Simulation summary

Formula  Symmetry  System  Method  Remark  Result  measured
Al2B3N4P  Imm2  sheared by +3.38% between the [001] and [100] axes  PW91  doubtful  hole mass (harmonic mean over directions) 0.428 m_e  -
Pb2SbNbO6  Amm2  +2.4% biaxial strain in the (001) plane  r2SCAN  -  hole mass (harmonic mean over directions) 0.470 m_e  -
ordered Mo0.75W0.25S2  Imm2  uniaxial strain ∥ [001]: +1.5%, transverse dimensions constant  GFN1-xTB (tight binding)  doubtful  hole mass (harmonic mean over directions) 1.238 m_e  -
Cu3TeS3Cl  R3m  under biaxial strain of -2.4% in the (10-10) plane  PBE+D3(BJ)  doubtful  hole mass (harmonic mean over directions) 0.871 m_e  -
AlInO3  R32  on the lattice of ScInO3  PBEsol  doubtful  hole mass (harmonic mean over directions) 7.227 m_e  -
YNbO4  P21/c  +2.4% [001] uniaxial strain  revPBE  doubtful: the differences between the cells may be largely numerical noise or rounding  hole mass (harmonic mean over directions) 6.748 m_e  -
CaBaSn2O6  P4/mmm  lattice fixed to that of CaPbSn2O6  MS2  doubtful  hole mass (harmonic mean over directions) 1.806 m_e  -
ScGaAl2N4  P-42m  -  LDA  -  hole mass (harmonic mean over directions) 2.682 m_e  -
ordered Cd0.5Zn0.5Te  R3m  sheared by +1.12% between the [1-100] and [11-20] axes  revPBE+D3(BJ)  -  hole mass (harmonic mean over directions) 0.190 m_e; energy relative to the unstrained cell 0.233 meV/atom; shear stress 0.210 GPa  -
wurtzite GaN  -  +1% [11-20] uniaxial strain  PW91  -  hole mass (harmonic mean over directions) 0.414 m_e  unstrained GaN (P63mc): hole mass = 0.6 m_e (300 K)
ordered AlP0.75Sb0.25  Cm  sheared by +1.2% between the [010] and [001] axes  r2SCAN  doubtful  hole mass (harmonic mean over directions) 0.301 m_e  -
Ga2AlN3  I-4m2  -  LDA  -  hole mass (harmonic mean over directions) 0.493 m_e; shear modulus (Hill average) 115.1 GPa; Young's modulus (Hill average) 289.7 GPa; elastic constant C11 390.5 GPa; elastic constant C12 56.41 GPa  -
InAl3N4  P3m1  -  PBE  -  hole mass (harmonic mean over directions) 0.715 m_e  -
ordered MoS0.25Se1.75  P3m1  under biaxial strain of -1.6% in the (0001) plane  GFN1-xTB (tight binding)  doubtful: it relaxed to a cell whose proportions differ from the given one's by over 8%  hole mass (harmonic mean over directions) 1.638 m_e; energy relative to the unstrained cell 5.111 meV/atom; mean in-plane stress, positive in tension -2.644 GPa  -
CaZn3O4  I-42m  -0.5% [100] uniaxial strain  LDA  -  hole mass (harmonic mean over directions) 1.083 m_e; energy relative to the unstrained cell 0.047 meV/atom; uniaxial stress, positive in tension -0.233 GPa  -
rhombohedral BaTiO3  R3m  -2.4% biaxial strain in the (0001) plane  PBE  doubtful  hole mass (harmonic mean over directions) 1.369 m_e  -